Calculated properties

Compound, Symmetry, System, Functional, Remark, Substitution energy [eV]
CdAl₂S₄ (cadmium thioaluminate), No. 82, "Mg-on-Al substitution (site 1 of 2), 1 in every 10 substituted", LDA, -, 1.58
C₃GeSi₄, No. 121, "P-on-Si substitution, 1 in every 16 substituted", PBE, -, 0.93
TaS2, -, "P substituting for S in a sheet, 1 in 24", PBEsol, -, 1.54
zincblende zinc(II) sulfide, No. 216, "Se-on-S substitution, 1 in every 16 substituted", MACE-MPA-0 (machine-learned potential), -, 0.26
CdMg₃O₆Zn₂, No. 156, "N-on-O substitution (site 4 of 6), 1 in every 18 substituted", PBE, -, 4.41
HfSiO₄ (hafnium orthosilicate), No. 216, "Ga-on-Si substitution, 1 in every 4 substituted", MS2, doubtful: it includes the strain energy of another functional's geometry, 6.01
In2Al2P3As, Pm, "Te substituting for As, 1 in 4", PBE, doubtful: it includes the strain energy of another functional's geometry, 0.96
SnSSe, P3m1, "Mo substituting for Sn (next to 6 S), 1 in 8", PET-OMat-S (machine-learned potential), doubtful: it includes the strain energy of another functional's geometry, 0.07
GeN₄Si₂, No. 9, "Al-on-Ge substitution, 1 in every 4 substituted", PBEsol, doubtful: it includes the strain energy of another functional's geometry, -1.14
Se₄SnZr, No. 10, "Ga-on-Sn substitution, biaxial ε∥ = -3% in (100) (parent hex. {0001}), 1/4 substitution", PET-OMat-S (machine-learned potential), doubtful: it includes the strain energy of another functional's geometry, 0.11
TaNb2N3, P-6m2, "Bi substituting for Nb, under +1.5% of biaxial strain in the (0001) plane, 1 in 8", r2SCAN, doubtful: it includes the strain energy of another functional's geometry, 6.93
InAs (indium(III) arsenide), No. 205, "Zn-on-In substitution, 1 in every 16 substituted", r2SCAN+D3(BJ)+SOC, doubtful: it includes the strain energy of another functional's geometry, 0.55
GeSi₇, No. 11, "Sb-on-Si substitution (site 4 of 7), 1 in every 28 substituted", PBEsol, -, 0.87
rocksalt tantalum monocarbide, -, "O-on-C substitution, 1 in every 16 substituted", PBE, doubtful: it includes the strain energy of another functional's geometry, -2.25
LiO, P-62m, "N substituting for O (site 2 of 2), 1 in 18", MACE-MPA-0 (machine-learned potential), -, 2.92
CGe₂Si₃, No. 8, "B-on-C substitution (site 1 of 2), 1 in every 6 substituted", r2SCAN+D3(BJ)-ATM, doubtful: it includes the strain energy of another functional's geometry, -0.58
Cd₂MgS₄Zn, No. 156, "Ga-on-Zn substitution, 1 in every 4 substituted", r2SCAN, doubtful: it includes the strain energy of another functional's geometry, 1.39
NbC (niobium(IV) carbide), No. 139, "Ta-on-Nb substitution, doped at 1 in 16, biaxially strained by +0.75% in the (001) plane", PET-OMat-S (machine-learned potential), -, -0.29
tetragonal hafnium dihydride, -, "Sn-on-Hf substitution, 1 in every 16 substituted", LDA, doubtful: it includes the strain energy of another functional's geometry, 4.33
AlGa₅N₃P₃, No. 156, "Si-on-N substitution (next to 3 Al and 1 Ga), 1 in every 9 substituted", revPBE, doubtful: it includes the strain energy of another functional's geometry, 1.93
Fe₂As (diiron arsenide), No. 129, "Zn-on-Fe substitution (12-fold site), 1 in every 16 substituted", MACE-MPA-0 (machine-learned potential), -, 0.67
zincblende cadmium selenide, No. 216, "In-on-Cd substitution, 1 in every 16 substituted", r2SCAN, doubtful: it includes the strain energy of another functional's geometry, 0.83
HfO₈Si₂Sn, No. 119, "Sb-on-Sn substitution, 1 in every 4 substituted", PBE, -, 1.58
Bi₂SbScTe₆, -, "Pb-on-Bi substitution (site 2 of 2) in a sheet, 1 in every 4 substituted", PET-MAD-S 1.6 (machine-learned potential), -, -0.32
zincblende gallium(III) nitride, No. 216, "Si-on-Ga substitution, 1 in every 16 substituted", WC, doubtful, -0.31
Al₂GaInSe₃Te, -, "Sn-on-Al substitution (next to 1 Ga and 3 Se) in a sheet, 1 in every 8 substituted", LDA, doubtful, 1.66
Al₂O₃ (aluminium oxide), No. 160, "Zn-on-Al substitution (6-fold site), 1 in every 14 substituted", r2SCAN+rVV10, doubtful: it includes the strain energy of another functional's geometry, 5.70
MgScB4, Pmmm, "Li substituting for Mg, 1 in 4", PBE, doubtful: it includes the strain energy of another functional's geometry, 0.35
InGa2As3, P3m1, "Sn substituting for As (site 5 of 6), 1 in 18", PET-OMat-S+D3(BJ) (machine-learned potential), -, 1.36
Co₂HfSi₂, No. 139, "As-on-Si substitution, 1 in every 10 substituted", PW91, doubtful: it includes the strain energy of another functional's geometry, 0.92
Ba₃F₂In₂O₅, No. 139, "Ti-on-In substitution, 1 in every 4 substituted", r2SCAN, doubtful: it includes the strain energy of another functional's geometry, -3.22
Al₃In₅P₂Sb₆, No. 6, "Si-on-P substitution (next to 3 Al and 1 In), 1 in every 4 substituted", SevenNet-0 (machine-learned potential), -, 1.10